Simulation summary

crystal  space group  case  theory  remark  result
polar Pca2₁ ZrO2 containing Sc on 6.25% of cation sites together with compensating O-site vacancies on 1.56% of O sites  -  Zr30Sc2O63 SQS (one configuration), (001) film strained biaxially by 0%, collective polarization reversal with role reversal of polar and spacer layers  HSE06 on r2SCAN+rVV10 geometries  -  calculated band gap (at the transition state) 5.36 eV
am-InGaZnO4  -  O atom (bonded to 1 In, 1 Ga and 2 Zn; 3.51 Å from the defect) at interstitial H (charge -1; as a hydroxyl; nearest metals Zn at 2.2 Å, Zn at 2.3 Å, Ga at 2.4 Å, In at 2.7 Å and In at 3.0 Å)  DFT-r2SCAN  not checked against measurements; a learned potential made the glass; it may ionize in a larger cell; metals trap two of the electrons, and in HSE06 such forms are almost never as stable as charge +1; includes a lasting rearrangement of the glass; without the cell's charged background, about 0.2 eV higher per unit of positive charge; with the core hole its sign may differ  initial-state O 1s binding-energy shift (relative to its element's mean in the defect-free film) -0.18 eV; initial-state O 1s binding-energy shift (relative to the same atom without the defect) 0.08 eV
gas-phase dissociative electron attachment e⁻ + Se(OMe)2 → Se(OMe) + OCH3⁻  -  -  ωB97M-V//ωB97X-D3(BJ)  not checked against measurements  thermochemical threshold energy at 0 K 0.90 eV
ruthenium aluminide  Pm-3m  slip along [001] on the (110) plane, 2% biaxial tensile strain in the plane  LDA on r2SCAN geometries  not checked against measurements  unstable stacking fault energy (relaxed only along the normal) 1298 mJ/m²